compound & case & method & remark & result \\
\hline
surface reaction Zn(C₂H₅)(ads) + WOF₄(ads) → Zn(C₂H₅)F(ads) + WOF₃(ads) on W(110) & - & r²SCAN+rVV10//rev-vdW-DF2 & the same calculation in rev-vdW-DF2 missed its lab check; a lower path, on which other bonds change too, may exist; only an estimate, as no saddle converged & reaction barrier referenced to the separately adsorbed reactants 1.15 eV \\
the reaction Ir(C2H4)2(Cp)* + H* → Ir(C2H4)2* + CpH* on Si-terminated IrSi(011) (axes b < a < c) & - & optB88-vdW//rev-vdW-DF2 & the same calculation in rev-vdW-DF2 missed its lab check; the path may rise further; the barrier may be far too high, as the path may not begin at the reactant's lowest pose; only an estimate, as no saddle converged & reaction barrier referenced to the separately adsorbed reactants 1.46 eV \\
the reaction N2H4* + Cl* → NH2NH* + HCl* on Mo(321) precovered with 7.2 Cl per nm² & 1.11 nm² cell & optB88-vdW//rev-vdW-DF2 & the same calculation in rev-vdW-DF2 missed its lab check on clean surfaces' barriers; the barrier may be too high, as the path starts above the reactants' lowest state & reaction barrier referenced to the separately adsorbed reactants 1.79 eV; reverse E_a relative to isolated adsorbed products 0.31 eV \\
reaction Ir(C2H4)2(acac)* + H* → Ir(C2H4)2* + Hacac* on Ir(100) & Hacac: acetylacetone (enol), acac: acetylacetonate & rev-vdW-DF2 & this method missed its lab check; the saddle is only one stage's, and another may be higher; DFT didn't follow the whole path; an earlier saddle may be higher & reaction barrier referenced to the separately adsorbed reactants 0.91 eV \\
reaction Ru(Cp)* + H* → Ru* + CpH* on Al/Ru-terminated RuAl(110) & - & RPBE//rev-vdW-DF2 & only an estimate, as no saddle converged & reaction barrier referenced to the separately adsorbed reactants 2.90 eV \\
acac* + HCOOH* → Hacac* + HCOO* on Pt(111) & Hacac: acetylacetone (enol), acac: acetylacetonate & RPBE//rev-vdW-DF2 & - & reaction barrier referenced to the separately adsorbed reactants 0.14 eV \\
surface reaction NH₂(ads) + O(ads) → NH(ads) + OH(ads) on Hf/N-terminated HfN(100) & - & r²SCAN+rVV10//rev-vdW-DF2 & the same calculation in rev-vdW-DF2 missed its lab check & reaction barrier referenced to the separately adsorbed reactants 0.50 eV \\
surface step Al(C₂H₅)₃Cl* + ZrCl₃* → Al(C₂H₅)₂Cl* + Zr(C₂H₅)Cl₃* at the Al-terminated (110) facet of D0_23-type ZrAl₃ & - & RPBE//rev-vdW-DF2 & the saddle is only one stage's, and another may be higher; DFT didn't follow the whole path & reaction barrier referenced to the separately adsorbed reactants 0.60 eV \\